Computed values

With GGA-PBEsol, we obtain for rhombohedral LaPt2Si (space group R-3m) a DOS near EF (about ±0.2 eV) of 0.444 states/eV per atom and a ⟨vF⟩ of 6.222 10⁵ m/s.